First-principles data

At the r²SCAN+U level, Fe$_{4}$O$_{3}$F$_{5}$ (Cmcm) shows a maximum local magnetic moment of 3.93 Bohr magnetons, a magnetic polarization J of 0.09 T and an energy gain of the FM state over the most stable alternative spin configuration of -156 meV per magnetic atom.

According to r²SCAN+U, Mg$_{4}$NiO$_{5}$ (R$\bar{3}$m) (temperature: 300) (remark: without scattering by spins) has an average κ$_{L}$ at 300 K without isotope scattering (r2SCAN+U, phonon BTE) of 21.56 W m-1 K-1.

At the r²SCAN level, AgAlGe$_{2}$As$_{4}$ (I$\bar{4}$) shows an E$_{f}$ of -0.1 eV/atom.

According to strained cells' stresses (r²SCAN), HgAs2 (Pna21) (temperature: 600, bands: hse06, carriers: electrons, doping: 19) has a longitudinal modulus used as AMSET input of 73 GPa.

According to HSE06 with spin-orbit coupling where it matters, over all directions, GeOsS (P2$_{1}$2$_{1}$2$_{1}$) (carriers: electrons) has an electron effective mass m* of 1.17 m_e.

According to r²SCAN+rVV10, Cd$_{3}$SeS$_{2}$ (Fdd2) has a bulk modulus B$_{0}$ of 60 GPa.

At the r²SCAN+rVV10 level, Be3PoTe2 (Cmc21) shows a mean atomic volume of 23 Å^3/atom.

At the r²SCAN, averaged at 300 K, over all directions level, Ba$_{2}$ZnS$_{3}$ (Pnma) shows a ⟨m$_{h}$*⟩ of 1.52 m_e.

At the r²SCAN level, La$_{3}$CuN$_{3}$ (P4/mmm) shows an electron–phonon coupling constant times mean square phonon energy (r2SCAN, including any spin–orbit correction) of 247 meV² and an ω$_{ln}$ of 22.6 meV.

According to r²SCAN, Re3C (R-3c) has a mean atomic volume of 13 Å^3/atom.

According to r²SCAN, Gd$_{2}$Mn$_{2}$Ni$_{5}$Cu$_{3}$ (P2/m) has a bulk modulus B$_{0}$ of 129 GPa.

At the r²SCAN level, KCuAl2Te4 (I41/acd) shows a mean atomic volume of 33 Å^3/atom.